First-principles data

- chalcopyrite AgAlTe2: hybrid DFT (HSE06) calculated direct band gap 2.12 eV [measured: band gap 2.27 eV (chalcopyrite, direct)]
- SnS2 [R-3m]: hybrid DFT (HSE06) calculated direct band gap 2.19 eV, calculated Eg^SOC 1.96 eV [measured: SnS2 (CdI2 type (C6), P-3m1): smallest direct gap 2.88 eV (direct transition, optical absorption); SnS2 (P-3m1): band gap 2.28 eV (single crystal, p-type, halogen-free vapor transport, 5% excess sulfur)]
- CsLaTe4 [P4/nbm]: r2SCANh calculated direct band gap 1.96 eV, calculated Eg^SOC 1.15 eV, theoretical density 5.39 g/cc, energy above the convex hull of competing phases -24 meV per atom
- P2O3 [P-1]: HSE06+D3 calculated direct band gap 1.78 eV